DFT results

DFT-r2SCAN run on SiC (space group #186), Ga substituting for Si at an a-type threading edge dislocation (TED), 4H polytype, Burgers vector 1/3⟨11-20⟩, line along [0001], glide plane (1-100), lowest core structure found, one defect per 10.1 Å of line (remark: this method missed its lab check in Si; may not be converged with the cell's size; a better reconstructed core would probably bind less) finished: defect–dislocation interaction energy, attraction counted as positive, Fermi energy 0.69 eV above the valence band edge = 1.78 eV, defect–dislocation interaction energy, attraction counted as positive, Fermi energy 1.38 eV above the valence band edge = 1.43 eV
HSE06 on r2SCAN geometries run on Si (space group Fd-3m), N on Si's site at the 90° Shockley partial, Burgers vector 1/6⟨112⟩, line along ⟨110⟩, glide plane (111), core structure: glide set, with the single-period reconstruction, one defect per 15.4 Å of line (remark: the same calculation in r2SCAN missed its lab check; the clean core has a lower form, which was corrected for) finished: dislocation binding energy of the defect with charge 0, positive if attractive = 1.33 eV, dislocation binding energy of the defect with charge +1, positive if attractive = 1.32 eV, dislocation binding energy of the defect with charge -1, positive if attractive = 1.64 eV